Formula & Symmetry & expt. & Method & ΔH_f [eV atom⁻¹] \\
\hline
theta-TaN & - & TaN (phase not stated): formation enthalpy = -59 kcal/mol (298 K) & r2SCAN+rVV10 & -1.42 \\
NiCu4Ge & P-3m1, trigonal & - & r2SCAN meta-GGA & -0.03 \\
Al2CS & P-4m2, tetragonal & - & r2SCAN meta-GGA & -0.67 \\
Sr5SnSb2 & Cmcm, orthorhombic & - & HSEsol & -1.02 \\
K2HfGeO5 & Cmcm, orthorhombic & - & r2SCAN+rVV10 & -2.65 \\
Zn2AlSbSe2 & C222, orthorhombic & - & r2SCAN meta-GGA & -0.61 \\
Cu3VTe2S2 & Cmm2, orthorhombic & - & r2SCAN+rVV10 & -0.48 \\
Sc5Ti4N6 & P-1, triclinic & - & r2SCAN meta-GGA & -1.69 \\
TlGeCl3 & Pna21, orthorhombic & - & r2SCAN+rVV10 & -1.08 \\
CsRbS & F-43m, cubic & - & vdW-DF-cx & -1.10 \\
Cs4Rb2MgV2PoO8 & P-3m1, trigonal & - & r2SCAN meta-GGA & -2.28 \\
NaNb9W4Se2 & P4/mmm & - & r2SCAN meta-GGA & -0.26 \\